Computed values

Calculations on Er5Ir2O12 (C2/m) with r²SCAN yield a bulk modulus of 174 GPa. With r2SCANh, we obtain for Ba2 Nb2 O7 (Cmcm, No. 63) a calculated least direct gap of 3.78 eV, a calculated band gap with spin-orbit coupling of 3.77 eV, a density of 5.93 g/cm³ and an energy above competing phases of 14 meV/atom. With HSE06, we obtain for Mg5(PO4)3F (P63/m) a calculated least direct gap of 7.35 eV. With r²SCAN, we obtain for YTa2N4 (Cmcm) a root-mean-square Fermi velocity of 4.59 10⁵ m/s, a plasma frequency along a of 4.41 eV, a plasma frequency along b of 1.59 eV and a plasma frequency along c of 1.40 eV. Calculations on As3 Cu1 Ge2 (010) (Cc, No. 9) with r²SCAN yield a surface energy of 0.72 J/m2. Calculations on Be1 Co1 Zr1 (Pnma, No. 62) with r²SCAN yield a shear modulus of 59 GPa and a Young's modulus of 154 GPa. With r2SCAN, for the best-conducting or the mean polarisation, we obtain for Bi2 Ca3 O7 (Cmc2₁, No. 36) a photon energy at which transitions between bands give an ε2 of 1 for the best-conducting or the mean polarisation of 2.38 eV and an energy of the lowest plasmon for the best-conducting or the mean polarisation of 1.40 eV. With the Boltzmann equation for a metal (on r2SCAN's electron-phonon coupling, with PBEsol's spin-orbit correction), we obtain for Ge1 Ta1 (P2₁3, No. 198) a mean free path of electrons at 300 K in r2SCAN, with any correction for spin-orbit coupling of 8.0 nm, a phonon-limited resistivity at 300 K of 22.99 μΩ cm, a resistivity at 300 K of a square wire 8 nm wide in r2SCAN, with any correction for spin-orbit coupling of 46.6 μΩ cm, a Drude lifetime of the electrons at 300 K in r2SCAN, with any correction for spin-orbit coupling of 12.5 fs, a ratio of the highest to the lowest resistivity by direction in r2SCAN, with any correction for spin-orbit coupling of 1.00 and a phonon-limited resistivity at 300 K along the best direction in r2SCAN, with any correction for spin-orbit coupling of 22.99 μΩ cm.